Simulation summary

formula & case & method & remark & transition level above valence band of SnO (+1/0) [eV] \\
\hline
oxygen vacancy near the interface between amorphous Al2O3 and SnO(001) & 1.1 Å deep in a-Al2O3, measured from interface 1 & TASK & one site in one model; one charge is only metastable; the same calculation in HSE06 missed its lab check & -0.54 \\